First-principles data

formula, symmetry, case, method, remark, result
MgCdZnO3, Cm, "Ni replacing Zn (Ni_Zn), 1 out of 6", PBEsol+U, -, cell spin magnetic moment 2 Bohr magnetons; largest local magnetic moment (spin contribution) 1.712 Bohr magnetons
In2GaAl3N6, Cm, "neutral Al vacancy (V_Al) (site 1 of 3), supercell of 36 atoms", PBEsol, doubtful, cell spin magnetic moment 2.999 Bohr magnetons
AlGaN2, R-3m, "neutral Ga vacancy (V_Ga), supercell of 28 atoms", PBE, "doubtful: the moment doesn't fit the electron count, so bands are partly filled on this k-mesh", cell spin magnetic moment 0.571 Bohr magnetons; largest local magnetic moment (spin contribution) 0.034 Bohr magnetons
InTeI, -, "Sb substituting for Te in a sheet, 25% Sb", r2SCAN, doubtful: the cell isn't fully relaxed, cell spin magnetic moment 1 Bohr magnetons; largest local magnetic moment (spin contribution) 0.198 Bohr magnetons
SnGeSSe3, P3m1, "P replacing Se (P_Se) (site 3 of 3), 1 out of 12", r²SCAN+D3(BJ), -, cell spin magnetic moment 1 Bohr magnetons; largest local magnetic moment (spin contribution) 0.290 Bohr magnetons
YGaSe3, P3m1, "neutral Y vacancy (V_Y), supercell of 35 atoms", HSE06, -, cell spin magnetic moment 1 Bohr magnetons; largest local magnetic moment (spin contribution) 0.317 Bohr magnetons
HfZrO3S, Pmm2, "neutral Zr interstitial (Zr_i), supercell of 24 atoms", PBEsol, -, cell spin magnetic moment 0.074 Bohr magnetons; largest local magnetic moment (spin contribution) 0.011 Bohr magnetons
WSTe, P-6m2, "neutral S vacancy (V_S), (0001)-oriented, in-plane biaxial strain of -1.2%, supercell size 24 atoms", PBE+D3(BJ), doubtful, cell spin magnetic moment 0.287 Bohr magnetons; largest local magnetic moment (spin contribution) 0.076 Bohr magnetons
Sn2SSe3, P-3m1, "Nb replacing Sn (Nb_Sn) (next to 6 Se), 25% Nb-doped", r²SCAN+D3(BJ), "doubtful: the moment doesn't fit the electron count, so bands are partly filled on this k-mesh", cell spin magnetic moment 0.656 Bohr magnetons; largest local magnetic moment (spin contribution) 0.544 Bohr magnetons
Cs2NaAsO4, P2_1/m, "neutral As vacancy (V_As), supercell of 32 atoms", PBEsol, -, cell spin magnetic moment 5 Bohr magnetons; largest local magnetic moment (spin contribution) 1.209 Bohr magnetons
scheelite-type NaReO4, -, "N replacing O (N_O), 12.5% N-doped", WC, -, cell spin magnetic moment 1 Bohr magnetons; largest local magnetic moment (spin contribution) 0.249 Bohr magnetons
NaLiTaNbO6, R3, "neutral Nb vacancy (V_Nb), supercell of 40 atoms", PBE, -, cell spin magnetic moment 5 Bohr magnetons; largest local magnetic moment (spin contribution) 0.563 Bohr magnetons
InAlN2, P3m1, "neutral N vacancy (V_N) (next to 1 Al and 3 In), supercell of 36 atoms", r2SCAN, doubtful, cell spin magnetic moment 0.479 Bohr magnetons; largest local magnetic moment (spin contribution) 0.024 Bohr magnetons
P-AuBr, -, "Cd replacing Au (Cd_Au), 12.5% Cd doping, +1.2% biaxial strain in the (001) plane", PBE+D3(BJ), doubtful, cell spin magnetic moment 0.122 Bohr magnetons; largest local magnetic moment (spin contribution) 0.028 Bohr magnetons
Mg4SSeTe2, Pm, "Br replacing Se (Br_Se), 1 out of 4", PBE+D3(BJ), doubtful, cell spin magnetic moment 0.051 Bohr magnetons; largest local magnetic moment (spin contribution) 0.020 Bohr magnetons
Mo2SSe2Te, P3m1, "V substituting for Mo (next to 3 S and 3 Se), 25% V", rev-vdW-DF2+U, -, cell spin magnetic moment 1.08 Bohr magnetons; largest local magnetic moment (spin contribution) 1.432 Bohr magnetons